Simulation summary

Crystal & Case & Method & Remark & Gallium-69 contact hyperfine constant [MHz] & Axial hyperfine coupling constant b of ⁶⁹Ga (with A∥ = a + 2b) [MHz] \\
\hline
GaN & H interstitial next to a N monovacancy, charge +1, spin 1/2, about Cs symmetry, nucleus: Ga with 1 H at 1.79 Å and 3 N at 1.90 to 1.91 Å, 3.46 Å from the atom with the most spin & hybrid DFT (HSE06) & this charge is never the stable one; the isotropic part lacks core polarization & 98.9 & 9.25 \\